First-principles data

Q: What does HSE06 give for the (101) surface of Zr5MoRh4 in P4/mmm (12.9 Å film) (remark: doubtful: it includes the strain energy of another functional's geometry)?
A: The surface energy is 2.3 J/m2.

Q: What does r²SCAN give for tetragonal CuSn<sub>4</sub>(100) surface in P4/nbm (12.6 Å slab) (remark: doubtful: the cells may differ in a second way, such as a distortion that only some of them made, so their differences needn't come from the stated change)?
A: The surface energy is 0.5 J/m2.

Task: estimate the HSE06 result for tetragonal Mg<sub>5</sub>Ga<sub>4</sub>Al<sub>4</sub>(110) surface in I4/m (7.7 Å slab) (remark: doubtful: it includes the strain energy of another functional's geometry).
Answer: surface energy 0.9 J/m2

Q: What does HSEsol give for the (001) surface of orthorhombic calcium ruthenium trioxide (CaRuO<sub>3</sub>) in Pnma (7.9 Å slab) (remark: doubtful: it includes the strain energy of another functional's geometry)?
A: The surface energy is 1.4 J/m2.